Formula, Symmetry, Method, V/N [A^3/atom]
CuPt-ordered In0.5Ga0.5Sb, R3m, r2SCAN meta-GGA, 32.1